TaHf₃Lu₃O₁₃ [R3] was studied in r2SCANh, where its formation energy equals -3.8 eV/atom.
Within DFT-r2SCAN, K2HfO3 [Cmcm] is found to have a formation energy of -2.7 eV/atom.
Bi₃SnIrBr₂ [C2/m] was studied in DFT-PBE, where its density equals 7.32 g/cm³, its energy above competing phases equals 16 meV/atom and its cohesive energy equals 3.32 eV/atom.
Within DFT-HSE06, CuY₂Te₃I [P3m1] is found to have a theoretical band gap of 0.8 eV.